TaNb2B6 (P6/mmm); r²SCAN; density: 8.66 g/cm³; energy above competing phases: 24 meV/atom; cohesive energy: 7.17 eV/atom; states at Fermi level: 0.32 per eV per atom
SrNb2O4 (Pbcm); HSE06; computed band gap: 1.9 eV
SrMg2N2 (P-3m1); AFQMC on cohesion (against r2SCAN); correction by AFQMC to the cohesive energy: -0.06 eV per atom
RbNa2P (Fm-3m); r2SCAN+rVV10; formation energy: -0.4 eV/atom